Computed values

Task: estimate the r2SCAN+rVV10 result for Sb4S3 (R-3m, rhombohedral).
Answer: volume 26 Å³ per atom

Task: estimate the r²SCAN result for LuTiSi (P4/nmm, tetragonal).
Answer: volume 20 Å³ per atom